When a neutral tantalum vacancy (site 2 of 4) in monoclinic Ta$_{5}$NbN$_{6}$ (Cm) (24-atom simulation cell) is calculated with PBE, the DOS within ~0.4 eV of E$_{F}$ is 0.249 states/eV per atom.
We ran PBEsol on BaSi (Cmcm) and found that its DOS within ~0.2 eV of E$_{F}$ is 0.338 states/eV per atom.
We ran PBEsol on a two-dimensional structure of Sn$_{2}$GeTe$_{6}$ and found that its work function Φ is 5.01 eV.
We ran PBEsol on the (11$\bar{2}$0) face of hexagonal CuAl$_{2}$SiN$_{4}$ (P$\bar{6}$m2) (7.9 Å thick film) and found that its work function Φ is 5.12 eV.
We ran LDA on the (10$\bar{1}$0) face of hexagonal InAlO$_{3}$ (P6$_{3}$/mmc) (8.5 Å thick film) (remark: doubtful: it includes the strain energy of another functional's geometry) and found that its surface energy γ is 1.21 J/m².
Experimentally, HAlO2 (boehmite, Cmcm) has a mean surface energy of 0.5 J/m². We ran PBEsol on the (010) surface of diaspore (HAlO2) (Pnma) (4.3 Å film) and found that its surface energy γ is 1.82 J/m².
We ran r2SCAN+rVV10 on the (010) face of orthorhombic BaAg$_{2}$SnS$_{4}$ (I222) (10.7 Å thick film) and found that its calculated E$_{g}$ (direct) is 1.559 eV.
We ran PBEsol+D3 on orthorhombic CsRbS$_{3}$ (Cmc2$_{1}$) and found that its harmonic average of the effective mass of holes over crystal directions is 2.197 m_e.
We ran PET-OMat-S (machine-learned potential) on trigonal GaAlNAs (P3m1) and found that its average volume per atom is 17.0 Å^3/atom.
We ran SevenNet-0 (machine-learned potential) on a neutral Br-on-I antisite in La2I3Br3 (P3) (24-atom cell, from the pure elements) and found that its defect formation energy is -0.58 eV.
We ran PBEsol on a neutral Al-on-Fe antisite in Fe3AlH (Pm-3m) (40-atom cell) and found that its average nearest-neighbor outward relaxation at the defect site is 0.156 Å and its maximum displacement of a host atom from its unrelaxed position is 0.156 Å.
We ran r2SCAN on a (001)-oriented film of CoRu (≈12 Å thick, Ru → Mn substitution at the outermost Ru sites) (remark: doubtful) and found that its work function Φ is 4.50 eV.